Within HISS, a sheet of Ti2MnTe6 (C2/m) (2 layers) is found to have a net magnetization of 0.39 μ_B/atom. Within optPBE-vdW, a substitutional Li impurity at the Ca site in Ca₂Cu₃MgSn₄ (C222) (1 in 6) (remark: doubtful: it includes the strain energy of another functional's geometry) is found to have a ΔE_sub of 1.57 eV. Within HISS, LaMgPd₂ (112̄0) (R3̄m) (9.0 Å film) (remark: doubtful: it includes the strain energy of another functional's geometry) is found to have a surface formation energy of 1.09 J/m^2. Within DFT-PBEsol, a neutral V vacancy in HfVCo4 (F-43m) (24-atom cell) is found to have a mean density of states in a window of roughly ±0.4 eV centred on EF of 1.462 states/eV per atom, a spin polarization near EF of -19.49 % and a largest local spin magnetic moment μ_spin of 0.831 μ_B. As₂Pd₈Pt (110) (C2/m) (11.5 Å film) was studied in DFT (LDA), where its theoretical energy gap equals 0.00 eV. Pd₅Se (C2/m) was studied in DFT-r2SCAN, where its a equals 9.216 Å, its lattice parameter b equals 4.383 Å, its unit cell dimension c equals 5.434 Å, its density equals 10.99 g/cm3, its ⟨dNN⟩ equals 2.550 Å and its conventional unit cell angle β equals 122.7 degrees. Within OFR2, As₂Ga₅P₂Sb₂Sn (P1) (close pair) is found to have a theoretical highest occupied to lowest unoccupied eigenvalue gap of 0.000 eV. A substitutional Sc impurity at the Ir site in B2 AlIr (6.25% Sc) was studied in TM, where its mean density of states in a window of roughly ±0.4 eV centred on EF equals 0.410 states/eV per atom. Within DFT-HSE06, AgAlO₈S₂ (C2/m) is found to have a formation energy of -1.73 eV/atom. Within DFT-r2SCAN, Br₄I₂Rb₂Te (I4/m) is found to have an average electron effective mass of 0.54 m_e. Within HSEsol, HfZr2Ti4N7 (R3m) is found to have a mean density of states in a window of roughly ±0.4 eV centred on EF of 0.304 states/eV per atom. Within DFT-r2SCAN, AlAu₂Ca (100) (Pnma) (3.7 Å film) (remark: doubtful) is found to have a mean density of states in a window of roughly ±0.2 eV centred on EF of 0.551 states/eV per atom. Within HISS, UB2 (P6/mmm) is found to have a mean density of states in a window of roughly ±0.2 eV centred on EF of 0.387 states/eV per atom and a mean magnitude of the group velocity on the Fermi surface of 5.171 10⁵ m/s. Within DFT-HSE06, CuMg₄Pt (100) (I422) (6.4 Å film) is found to have an electron work function of 3.20 eV. Within PET-OMat-S (machine-learned potential), Hg substituting for Al (site 1 of 2) in Al4Zr2C5 (C2/m) (1 in 12) is found to have a ΔE_sub of 5.27 eV. Within DFT-PBEsol, neutral Zr on the Ti site (site 3 of 3) in ordered Zr₀.₅Ti₀.₅N (P4mm) (48-atom cell) is found to have a mean density of states in a window of roughly ±0.4 eV centred on EF of 0.385 states/eV per atom.